Computed values

reaction Mo(PhMe)2(g) + 14 O2(g) → Mo(s) + 14 CO2(g) + 8 H2(g); RPBE//rev-vdW-DF2 (remark: this method missed its lab check, putting depositions too far uphill); electronic reaction energy ΔEr: -55.05 eV; reaction free energy ΔG(T = 200 °C, pi = 1 bar for each gas): -59.83 eV; reaction free energy ΔG(T = 300 °C, pi = 1 bar for each gas): -60.61 eV; reaction free energy ΔG(T = 400 °C, pi = 1 bar for each gas): -61.43 eV
isolated slab with 5 metal-atom layers built from bulk ferroelectric Pca21 HfO2 in the (111) orientation, polar axis c, with 1 H2O taken up on each face per 45 Å² cell; PBEsol on r2SCAN+rVV10 geometries (remark: not checked against measurements); energy of the parent bulk crystal relative to the bulk monoclinic (P21/c) phase: 60.0 meV per cation
aqueous equilibrium [Ti(OH)4(H2O)2] + HSO3⁻ + H⁺ ⇌ [Ti(SO3)(OH)2(H2O)2] + 2 H2O, ligand, in any protonation state: sulfite; PBE0-D3(BJ)/SMD//B3LYP-D4 with 12 explicit outer waters (remark: not checked against measurements, and ωB97M-V/SMD's mean absolute error on binding constants is 1.8 log units); base-10 logarithm of the equilibrium constant at 25 °C: 8.5
V_O near the SiO2/4H-SiC(11-20) interface, 2.2 Å into the amorphous SiO2 from interface 2, at a site bonded to 2 Si; r²SCAN (remark: one site in one model; one charge is only metastable; not converged with the cell's size; the same calculation in HSE06 missed its lab check); Fermi level above the 4H-SiC VBM at which charge states +2 and 0 have equal formation energy: -0.80 eV
BN (space group F-43m), interstitial Mo; r2SCAN with HSE06 band edges (remark: a lower state may be missing; not converged with the cell's size; such peaks were too low in GaN); luminescence band maximum for radiative capture of an electron by the defect with charge +1: 2.89 eV
vanadium dichloride (space group C2/m); rev-vdW-DF2 (remark: open d shells are described poorly without a U); cell volume per atom: 20.8 A^3/atom
Ta (space group Im-3m), Ni on Ta's site at the top of the slip by 1/2[1-11] on (110); RPBE on r2SCAN geometries (remark: not checked against measurements); E_seg at the site nearest the fault plane, negative for binding: -0.072 eV
non-crystalline InGaZnO4 formed by cooling at 270 kelvin per picosecond, Zn atom (bonded to 4 O; 3.74 Å from the defect) at interstitial H (charge -1; as H on metal; nearest metals In at 1.9 Å, In at 1.9 Å, Zn at 2.9 Å, Ga at 3.1 Å and Zn at 3.7 Å); r²SCAN (remark: not checked against measurements; a learned potential made the glass; usually not the lowest form at this charge; without the cell's charged background, about 0.2 eV higher per unit of positive charge; with the core hole its sign may differ); initial-state ΔBE(Zn 1s) vs. the Zn mean in the defect-free film: 0.31 eV; Zn 1s binding energy shift without final-state effects, relative to the same atom in the absence of the defect: 0.03 eV
transition state for the gas-phase silylation reaction WOF4 + SiH4 → WO(SiH3)F3 + HF, singlet path; ωB97X-V; W-F distance (breaking bond): 2.15 Å; bond order (Mayer) of the W–F bond undergoing cleavage: 0.43; H-Si distance (breaking bond): 1.83 Å; bond order (Mayer) of the H–Si bond undergoing cleavage: 0.39; length of the developing tungsten–silicon bond: 2.84 Å; Mayer bond index for the forming W-Si bond: 0.54
reaction Ni(CO)3(N2)(g) → Ni(CO)3(g) + N2(g); ωB97M-V//ωB97X-D3(BJ) (remark: not checked against measurements); dissociation energy at 0 K: 0.18 eV
Ru(EtCp)2 adsorbed on bare anatase TiO2(101), coverage 0.52 per nm², intact; ωB97M-V//r2SCAN+rVV10 (remark: not checked against measurements); energy of adsorption, negative when adsorption is favorable: -1.00 eV
hexagonal lanthana (space group P-3m1), In_i defect, in the lowest form on its migration path; r²SCAN (remark: a rival form or path lies close; not checked against measurements); lowest principal elastic dipole moment at charge +1 and EF = Ev (positive sign: defect expands the lattice): 13.7 eV; second-largest principal value of the elastic dipole tensor Pij at q = +1 with the Fermi level at the valence band edge (positive sign for expansion): 17.5 eV; maximum eigenvalue of the elastic dipole tensor Pij for q = +1 and EF = E_VBM (positive = expansive): 21.6 eV
magnesia, N_O defect, charge -1; GGA-PBEsol; N self-force constant (same in all directions): 18.4 eV/Å²
alpha-germanium monotelluride (space group R3m), As_Te defect; HSE06 + a hydrogenic model with r2SCAN's band mass (remark: spin-orbit coupling matters here, and is left out; this method missed its lab check); (0/1-) charge transition level above the VBM: 0.00 eV; (0/1-) charge transition level below the CBM: 0.73 eV
gas-phase dissociation BCl2(SMe)⁻ → BCl2 + SMe⁻; ωB97M-V//ωB97X-D3(BJ) (remark: not checked against measurements); energy change on dissociation at 0 K: 2.77 eV
clean (100) surface of germanium with p(2×2) ordering of buckled dimers, C atom (in CH3; bonded to 3 H, and to Ge of the surface) of reacted AlMe2Cl (split into CH3AlCl (on Ge) and CH3 (on Ge)), coverage 0.78 per nm²; PBEsol ΔSCF on r2SCAN+rVV10 geometries (remark: not checked against measurements; other products may be lower); ΔEB(C 1s) relative to gaseous Me2AlCl (reference C bound to 3 H and Al): -1.56 eV
indium(III) phosphide, Si_P defect, net spin 1 μB at charge 0 and 0 μB at charge -1; HISS (remark: from an extrapolated curve; such barriers missed their lab check, and real ones can be far lower); Marcus barrier for electron capture in charge state 0: 1.52 eV; classical hole-capture energy barrier from the crossing of the configuration-coordinate curves, initial charge -1: 0.02 eV; Marcus barrier for valence-band hole capture by the -1 charge state: 0.00 eV
reaction Mo((CH3)3CN)2(N(CH3)2)2* → Mo((CH3)3CN)2(CH3NCH2)(N(CH3)2)* + H* on Si-terminated hexagonal MoSi2(10-11); harmonic transition-state theory on optB88-vdW//rev-vdW-DF2 (remark: the same calculation in rev-vdW-DF2 missed its lab check on barriers; further bonds break past the saddle); log10(kf/s⁻¹) at 200 °C: 2.5; log10(kf/s⁻¹) at 300 °C: 4.4; log10(kf/s⁻¹) at 400 °C: 5.7; common logarithm of the rate constant of the back reaction in s⁻¹ per site, at 300 °C and unit coverages: -1.6; log10 of the reactive sticking coefficient at 300 °C: -0.2
bond-breaking step that turns adsorbed CH2CC into adsorbed CHCC plus hydrogen adatom on Al/Sc-terminated Al3Sc(111); rev-vdW-DF2 (remark: this method missed its lab check); activation barrier relative to the adsorbed reactant: 0.48 eV
a-Al2O3 slab with 7.2 surface OH per nm², reaction O-H* + BuCCH → O-(BuCCH·H)* (BuCCH = 1-hexyne), 1.11 nm² cell; ωB97M-V//r2SCAN+rVV10 (remark: r2SCAN+rVV10 missed its lab check on barriers; includes a surface proton's move; one patch of a glass that a learned potential made; other bonds change too; the slab has a lower form); ΔE‡ (from the adsorbed state): 1.71 eV
amorphous indium gallium zinc oxide with an atomic ratio of In:Ga:Zn = 2:1:1, O atom (bonded to 2 In and 1 Ga at 1.88 to 2.20 Å), defect-free, quenched sample 1; HSE06 on r2SCAN geometries (remark: such values missed their lab check; a learned potential made the glass); electric quadrupole coupling constant C_Q of the O-17 nucleus: 5.39 MHz
5-layer stack of WS2 in AbA BcB CaC AbA CaC stacking, sites lettered from the bottom, anions in capitals; optB86b-vdW (remark: not checked against measurements); Δz between the facing atomic planes of layers 1 and 2 (bottom layer = 1): 3.067 Å; Δz between the facing atomic planes of layers 2 and 3 (bottom layer = 1): 3.065 Å; Δz between the facing atomic planes of layers 3 and 4 (bottom layer = 1): 3.065 Å; Δz between the facing atomic planes of layers 4 and 5 (bottom layer = 1): 3.067 Å
amorphous indium gallium zinc oxide with an atomic ratio of In:Ga:Zn = 1:2:1, O atom (of a hydroxyl; neighbours Ga at 1.86 Å (which has 5 O), In at 2.14 Å (6 O), In at 2.61 Å (4 O); H at 1.006 Å; 1.01 Å from the defect) at interstitial H (charge -1; as a hydroxyl; nearest metals Ga at 2.3 Å, In at 2.4 Å, Ga at 2.6 Å, Zn at 2.6 Å and In at 2.6 Å); r²SCAN (remark: such values missed their lab check; a learned potential made the glass; metals trap two of the electrons, and in HSE06 such forms are almost never as stable as charge +1; includes a lasting rearrangement of the glass); electric quadrupole coupling constant C_Q of the O-17 nucleus: 4.39 MHz; EFG asymmetry parameter η: 0.67
gas-phase dissociation MoCl5(NHMe) → MoCl4(NHMe) + Cl; B2GP-PLYP-D3(BJ)//ωB97X-D3(BJ) (remark: not checked against measurements); dissociation energy at 0 K: 1.66 eV